Calculated properties

## ordered W0.6Mo0.4C (P-6m2, No. 187)
r2SCAN results
energy of formation: -0.23 eV/atom

## VNb4ZrN6 (R3, No. 146)
r2SCAN results
energy of formation: -1.37 eV/atom

## Zr3LaN4 (Cmmm, No. 65)
HSE06 results
remark: doubtful: it includes the strain energy of another functional's geometry
energy of formation: -1.64 eV/atom

## ordered Hg0.2Zn0.8Te0.2S0.8 (P1, No. 1)
PET-OMAD-S (machine-learned potential) results
energy of formation: -0.60 eV/atom

## ZnTi3N2 (P6_3/mmc, No. 194)
PET-MAD-S 1.6 (machine-learned potential) results
energy of formation: -1.45 eV/atom

## HfWN (P31m)
HSE06 results
remark: doubtful: it includes the strain energy of another functional's geometry
energy of formation: -0.76 eV/atom

## ordered TiTa0.5Nb0.5C2 (Pmm2, No. 25)
r2SCAN results
energy of formation: -0.93 eV/atom

## Cu2RhMg (I4/mmm, No. 139)
MACE-MPA-0 (machine-learned potential) results
remark: doubtful: it relaxed to a cell whose proportions differ from the given one's by over 8%
energy of formation: -0.17 eV/atom

## Cs3RbCu2P2 (Pm)
PBEsol results
energy of formation: -0.29 eV/atom

## AgYO2 (P6_3/mmc, No. 194)
MACE-MPA-0 (machine-learned potential) results
energy of formation: -2.40 eV/atom

## Ca2PdZn2 (Immm)
PBEsol results
energy of formation: -0.45 eV/atom

## Ga3BP4 (P-4m2, No. 115)
PBEsol results
energy of formation: -0.25 eV/atom